Calculated properties

With r2SCAN, we obtain for MgPdAuGa (#47) an absorptive part of the interband relative permittivity at 3 eV of 6.7 and an absorptive part of the interband relative permittivity at 5 eV of 5.2.
Calculations on YHf₂Cu₆ (#191) with r2SCAN yield an absorptive part of the interband relative permittivity at 0.5 eV of 91, an absorptive part of the interband relative permittivity at 0.75 eV of 62, an absorptive part of the interband relative permittivity at 1 eV of 42, an absorptive part of the interband relative permittivity at 1.25 eV of 39, an absorptive part of the interband relative permittivity at 1.5 eV of 24 and an absorptive part of the interband relative permittivity at 2 eV of 18.
With r2SCAN, we obtain for Y₄Ge₃ (#220) an absorptive part of the interband relative permittivity at 0.5 eV of 14, an absorptive part of the interband relative permittivity at 0.75 eV of 17, an absorptive part of the interband relative permittivity at 1 eV of 24, an absorptive part of the interband relative permittivity at 1.25 eV of 32, an absorptive part of the interband relative permittivity at 1.5 eV of 26 and an absorptive part of the interband relative permittivity at 2 eV of 17.
With r2SCAN, we obtain for Ti₄Rh₃Zn (#123) an absorptive part of the interband relative permittivity at 3 eV of 18 and an absorptive part of the interband relative permittivity at 5 eV of 12.
Calculations on ZnSc₅S₈ (#216) with r2SCAN yield an absorptive part of the interband relative permittivity at 3 eV of 2.1 and an absorptive part of the interband relative permittivity at 5 eV of 6.3.
Calculations on Ir₃In₂S₂ (#166) with r2SCAN yield an absorptive part of the interband relative permittivity at 3 eV of 8.8 and an absorptive part of the interband relative permittivity at 5 eV of 9.6.
With r2SCAN, we obtain for Mg8Pt2In (C2/m) an absorptive part of the interband relative permittivity at 0.5 eV of 99, an absorptive part of the interband relative permittivity at 0.75 eV of 69, an absorptive part of the interband relative permittivity at 1 eV of 54, an absorptive part of the interband relative permittivity at 1.25 eV of 44, an absorptive part of the interband relative permittivity at 1.5 eV of 30 and an absorptive part of the interband relative permittivity at 2 eV of 17.
Calculations on Pt9AgGa2 (P4/mmm) with r2SCAN yield an absorptive part of the interband relative permittivity at 0.5 eV of 72, an absorptive part of the interband relative permittivity at 0.75 eV of 59, an absorptive part of the interband relative permittivity at 1 eV of 44, an absorptive part of the interband relative permittivity at 1.25 eV of 34, an absorptive part of the interband relative permittivity at 1.5 eV of 31 and an absorptive part of the interband relative permittivity at 2 eV of 31.
Calculations on Sc₃Mg₂Al (#164) with r2SCAN yield an absorptive part of the interband relative permittivity at 0.5 eV of 15, an absorptive part of the interband relative permittivity at 0.75 eV of 15, an absorptive part of the interband relative permittivity at 1 eV of 16, an absorptive part of the interband relative permittivity at 1.25 eV of 23, an absorptive part of the interband relative permittivity at 1.5 eV of 30 and an absorptive part of the interband relative permittivity at 2 eV of 20.
With r2SCAN, we obtain for SrMgCu2Ga2 (P-3m1) an absorptive part of the interband relative permittivity at 0.5 eV of 17, an absorptive part of the interband relative permittivity at 0.75 eV of 30, an absorptive part of the interband relative permittivity at 1 eV of 26, an absorptive part of the interband relative permittivity at 1.25 eV of 12, an absorptive part of the interband relative permittivity at 1.5 eV of 13 and an absorptive part of the interband relative permittivity at 2 eV of 19.
With r2SCAN, we obtain for Sr₂NiZn₆Ga (#166) an absorptive part of the interband relative permittivity at 0.5 eV of 91, an absorptive part of the interband relative permittivity at 0.75 eV of 53, an absorptive part of the interband relative permittivity at 1 eV of 41, an absorptive part of the interband relative permittivity at 1.25 eV of 30, an absorptive part of the interband relative permittivity at 1.5 eV of 27 and an absorptive part of the interband relative permittivity at 2 eV of 18.
Calculations on TiPd3In2 (P4/mmm) with r2SCAN yield an absorptive part of the interband relative permittivity at 3 eV of 12 and an absorptive part of the interband relative permittivity at 5 eV of 9.1.